Calculated properties

formula, case, functional, remark, net Ni loading per cycle at T = 400 °C [atoms/nm²], net Si loading per cycle at T = 400 °C [atoms/nm²]
"thermal ALD of NiSi on Ni/Si-terminated NiSi(010) (axes b < a < c) from NiCp(NO), then SiH4", "doses: 10 Pa for 2 s then 100 Pa for 10 s, with 5 s purges", a mean-field microkinetic model on optB88-vdW//rev-vdW-DF2 (worse than guessing on published processes), "this model missed its lab check; growth from the precursor alone may be false; the model has no sink for the precursor's carbon, so any that stays limits growth; no growth of NiSi, with solid Si3N4 favoured; that may be false, as this functional puts deposition too far uphill", 0.00, 0.00